Calculated properties

* amorphous Si3N4 with 4.3 NH2 and 4.3 NH per nm², MoCl5 adsorbed on a full inhibitor layer of 1,2,4-triazole (bound by triazole + NH2* → C2H2N3* + NH3; 3.4 per nm²), 1.16 nm² cell, gas at 10 Pa: transition-state theory on rev-vdW-DF2//r2SCAN+rVV10 (remark: not checked against measurements; one patch of a glass that a learned potential made; the slab has a lower form; with estimated vibrations) log10 θeq of the intact molecule at 400 °C, neglecting reactions -5.0
* clean TiN(100), tetrakis(dimethylamido)zirconium adsorbed on a full inhibitor layer of aniline (bound by aniline → C6H6N* + ½ H2; 4.5 per nm²), less one molecule per cell,, cell footprint 1.78 nm², gas pressure set to 10 Pa: transition-state theory on r2SCAN+rVV10 (remark: not checked against measurements; with estimated vibrations) log10 θeq of the intact molecule at 250 °C, neglecting reactions -8.5
* Cu₂O(100) with 5.6×10¹⁴ cm⁻² bridging OH (copper native oxide model), H2 adsorbed on a full inhibitor layer of acetylacetone (enol) (bound by Hacac + OH* → C5H7O2* + H2O; 2.8 per nm²), cell footprint 1.43 nm², gas pressure set to 10 Pa: transition-state theory on HSE06-D3(BJ)//r2SCAN+rVV10 (remark: r2SCAN+rVV10 missed its lab check on layers' densities and losses) log10 θeq of the intact molecule at 250 °C, neglecting reactions -7.3
* amorphous SiO₂ with 4.1×10¹⁴ OH/cm², (2,4-dimethylpentadienyl)(ethylcyclopentadienyl)ruthenium adsorbed on a full inhibitor layer of bis(dimethylamino)dimethylsilane (bound by SiMe2(NMe2)2 + H* → SiC4H12N* + C2H7N; 2.1 per nm²), cell footprint 1.45 nm², gas pressure set to 10 Pa: transition-state theory on optB88-vdW//r2SCAN+rVV10 (remark: not checked against measurements; one patch of a glass that a learned potential made; the slab has a lower form; with estimated vibrations) log10 θeq of the intact molecule at 250 °C, neglecting reactions -5.1
* amorphous MoO3 with 4.1 OH per nm² (a model of molybdenum's native oxide), tetrakis(dimethylamido)hafnium adsorbed on a full inhibitor layer of ethanol (bound by EtOH + OH* → C2H5O* + H2O; 3.4 per nm²), less one molecule per cell,, 1.46 nm² cell, gas at 10 Pa: transition-state theory on HSE06-D3(BJ)//r2SCAN+rVV10 (remark: not checked against measurements; a structure isn't fully relaxed; one patch of a glass that a learned potential made; with estimated vibrations) log10 θeq of the intact molecule at 250 °C, neglecting reactions 0.0
* Cu (111), bare, benzoic acid adsorbed, cell footprint 0.88 nm², gas pressure set to 10 Pa: transition-state theory on rev-vdW-DF2//r2SCAN+rVV10 (remark: this method missed its lab check on desorption) log10 θeq of the intact molecule at 250 °C, neglecting reactions -7.1
* Ru (0001), bare, tricarbonyl(trimethylenemethane)ruthenium adsorbed on a full inhibitor layer of trimethylamine (bound by NMe3 → C3H8N* + ½ H2; 3.2 per nm²), cell footprint 1.57 nm², gas pressure set to 10 Pa: transition-state theory on r2SCAN+rVV10 (remark: not checked against measurements; it binds more strongly between the inhibitors; rates may be too high at low temperature; with estimated vibrations) log10 θeq of the intact molecule at 250 °C, neglecting reactions -7.8
* amorphous Al₂O₃ with 7.2×10¹⁴ OH/cm², bis(cyclopentadienyl)dihydridomolybdenum adsorbed on a full inhibitor layer of bis(dimethylamino)dimethylsilane (bound by SiMe2(NMe2)2 + H* → SiC4H12N* + C2H7N; 1.8 per nm²), less one molecule per cell,, cell footprint 1.11 nm², gas pressure set to 10 Pa: transition-state theory on optB88-vdW//r2SCAN+rVV10 (remark: not checked against measurements; one patch of a glass that a learned potential made; the slab has a lower form; with estimated vibrations) log10 θeq of the intact molecule at 250 °C, neglecting reactions -1.5
* amorphous WO3 with 4.1 OH per nm² (a model of tungsten's native oxide), (ethylcyclopentadienyl)(pyrrolyl)ruthenium adsorbed, 1.46 nm² cell, gas at 10 Pa: transition-state theory on r2SCAN+rVV10 (remark: not checked against measurements; one patch of a glass that a learned potential made) log10 θeq of the intact molecule at 250 °C, neglecting reactions -1.2
* bare W(110), MoF6 adsorbed on a full inhibitor layer of pyridine (bound by pyridine → C5H4N* + ½ H2; 4.7 per nm²), less one molecule per cell,, 1.48 nm² cell, gas at 10 Pa: transition-state theory on r2SCAN+rVV10 (remark: not checked against measurements; it binds more strongly between the inhibitors; the adsorbed precursor is ionized, so this holds only at about one per cell; with estimated vibrations) log10 θeq of the intact molecule at 400 °C, neglecting reactions 0.0
* amorphous HfO2 with 6.7 OH per nm², HfCl4 adsorbed on a full inhibitor layer of iodoethane (bound by EtI → C2H5* + I*; 1.7 per nm²), 1.19 nm² cell, gas at 10 Pa: transition-state theory on HSE06-D3(BJ)//r2SCAN+rVV10 (remark: not checked against measurements; one patch of a glass that a learned potential made; with estimated vibrations) log10 θeq of the intact molecule at 250 °C, neglecting reactions 0.0
* bare Mo(110), MoCl5 adsorbed on a full inhibitor layer of pentanenitrile (bound by BuCN → C5H8N* + ½ H2; 2.6 per nm²), 1.54 nm² cell, gas at 10 Pa: transition-state theory on r2SCAN+rVV10 (remark: not checked against measurements; with estimated vibrations) log10 θeq of the intact molecule at 400 °C, neglecting reactions 0.0
* amorphous TiO₂ with 4.1×10¹⁴ OH/cm², MoO2Cl2 adsorbed on a full inhibitor layer of butylphosphonic acid (bound by BuPO3H2 + OH* → PC4H10O3* + H2O; 3.4 per nm²), cell footprint 1.46 nm², gas pressure set to 10 Pa: transition-state theory on r2SCAN+rVV10 (remark: not checked against measurements; one patch of a glass that a learned potential made; with estimated vibrations) log10 θeq of the intact molecule at 400 °C, neglecting reactions -8.8
* Ru(0001) surface covered by disordered RuO₂ with 3.8 OH/nm² (Ru native-oxide model), HfCl4 adsorbed on a full inhibitor layer of acetic acid (bound by AcOH + OH* → C2H3O2* + H2O; 3.8 per nm²), cell footprint 1.57 nm², gas pressure set to 10 Pa: transition-state theory on r2SCAN+rVV10 (remark: not checked against measurements; one patch of a glass that a learned potential made; with estimated vibrations) log10 θeq of the intact molecule at 250 °C, neglecting reactions 0.0
* amorphous Ta2O5 with 4.7 OH per nm², bis(cyclopentadienyl)ruthenium adsorbed, 1.27 nm² cell, gas at 10 Pa: transition-state theory on HSE06-D3(BJ)//r2SCAN+rVV10 (remark: not checked against measurements; one patch of a glass that a learned potential made; the slab has a lower form) log10 θeq of the intact molecule at 250 °C, neglecting reactions -1.0
* NH₂/NH₃-terminated AlN(0001), with NH₂ on 3/4 and NH₃ on 1/4 of the topmost Al atoms, tetrakis(ethylmethylamido)hafnium adsorbed, cell footprint 1.00 nm², gas pressure set to 10 Pa: transition-state theory on optB88-vdW//r2SCAN+rVV10 (remark: not checked against measurements; crowded by its periodic images; the polar slab has an unscreened field) log10 θeq of the intact molecule at 250 °C, neglecting reactions -4.2
* Co (0001), bare, tricarbonyl(trimethylenemethane)ruthenium adsorbed on a full inhibitor layer of butanethiol (bound by BuSH → C4H9S* + ½ H2; 6.1 per nm²), cell footprint 1.47 nm², gas pressure set to 10 Pa: transition-state theory on optB88-vdW//r2SCAN+rVV10 (remark: not checked against measurements; with estimated vibrations) log10 θeq of the intact molecule at 250 °C, neglecting reactions -10.8
* bare TiSi₂ (C54) (001), tricarbonyl(trimethylenemethane)ruthenium adsorbed, cell footprint 1.57 nm², gas pressure set to 10 Pa: transition-state theory on r2SCAN+rVV10 (remark: not checked against measurements; the slab has a lower form) log10 θeq of the intact molecule at 250 °C, neglecting reactions 0.0
* silicon (100) surface, 2×1 dimer reconstruction, with one hydrogen atom on each dimer atom, bis(ethylbenzene)molybdenum adsorbed, cell footprint 1.18 nm², gas pressure set to 10 Pa: transition-state theory on r2SCAN+rVV10 (remark: not checked against measurements; a structure isn't fully relaxed; an electron probably moves on adsorption; crowded by its periodic images) log10 θeq of the intact molecule at 250 °C, neglecting reactions -7.7